Computed values

N in fcc Cu (at the Σ3 (112)[1-10] STGB), interstitially segregated, 3.19 solute atoms per square nanometre
functional: r2SCAN meta-GGA
closest N-Cu approach: 1.96 Å
Bader charge of the N solute: -1.21 e
normal expansion relative to the clean grain boundary: 0.26 Å